First-principles data

Within r2SCAN+rVV10, the reaction Hf(OtBu)4 → C16H35HfO4* + H* (by C-H scission; Hf(OtBu)4 = tetrakis(tert-butoxo)hafnium) at a full inhibitor layer of acetic acid (bound by AcOH → C2H3O2* + ½ H2; 7.6 per nm²), less one molecule per cell, on Ru(0001) (clean surface) (1.57 nm² of surface per supercell) is found to have a Bader charge of the reacting Ru atom at the transition state of 0.14 e, a Bader charge of the reacting C atom at the transition state of -0.20 e and a Bader charge of the reacting H atom at the transition state of -0.08 e.